Simulation summary

* CePr3Pm2N6 (C2/m): r²SCAN average Bader charge of Ce 1.92 e, average Bader charge of Pr 1.78 e, average Bader charge of Pm 1.81 e, average Bader charge of N -1.81 e
* OsCa₂Na₃O₆ (C2/m): r²SCAN average Bader volume of Na 8.3 Å^3, average Bader volume of Ca 11.4 Å^3, average Bader volume of Os 11.3 Å^3, average Bader volume of O 15.4 Å^3
* C₂₂H₁₅NOS (P1̄): r2SCAN+rVV10 hole effective mass at 8° from the b axis 8.2 m0, m_h* (10° from a*) 20 m0
* CuGdBaTe₃ (Cmcm): r2SCAN+rVV10 elastic stiffness C11 84.8 GPa, elastic stiffness C12 30.7 GPa, elastic stiffness C13 16.8 GPa, elastic stiffness C22 57.2 GPa, elastic stiffness C23 26.3 GPa, elastic stiffness C33 83.3 GPa
* GdAg2Si2 (I4/mmm): r²SCAN real relative permittivity (n² − k²) at 633 nm 3.9, imaginary part of the dielectric function at 633 nm 17
* SnMgRb₂Cl₆ (Fm3̄m): r2SCAN+rVV10 shifted to the HSE06 gap RI (long-wavelength limit) 1.81, clamped-ion dielectric permittivity ε(∞) 3.27, optical constant n at 589 nm 1.86, Abbe no. 21, photon energy at which the direct absorption coefficient reaches 1 μm⁻¹ 4.22 eV, calculated excess of the optical onset over the energy gap 0.36 eV
* SrPb5Br12 (C2/m): r2SCAN shifted to the HSE06 gap + spin-orbit coupling refractive index along c* at a wavelength of 589 nm 2.21, refractive index at 589 nm for light polarized along b 2.34, real part of the refractive index for E ∥ a at 589 nm 2.34
* TiTaMoO6 (P-31c): r2SCAN+U energy separation to the next valence band of the same spin 0.10 eV
* SrCu2O2 (I41/amd): r²SCAN electric field gradient V_zz at Sr -8.08 ×10²¹ V/m², EFG asymmetry (Sr) 0.00, Sr NQCC (absolute value) 59.6 MHz, highest nuclear quadrupole resonance frequency of strontium 9.93 MHz, electric field gradient V_zz at Cu -9.76 ×10²¹ V/m², EFG asymmetry (Cu) 0.51
* Cs3NaZn2H8 (P-3m1): r²SCAN in-plane (ab) electron effective mass 0.40 m0, electron effective mass m_e* along the c direction 1.5 m0
* Ga₄Pt₃MgLa₂ (P4̄m2): r²SCAN 5d orbital population per La atom (occupied states) 2.1, band center ε_5d − E_F of occupied La states -2.46 eV, 4f orbital population per La atom (occupied states) 0.2, band center ε_4f − E_F of occupied La states -1.85 eV, 5d orbital population per Pt atom (occupied states) 9.0, band center ε_5d − E_F of occupied Pt states -3.46 eV
* CaYCu2Si4 (Amm2): r²SCAN R(450 nm) 49 %, R(550 nm) 54 %, R(633 nm) 53 %, R(650 nm) 52 %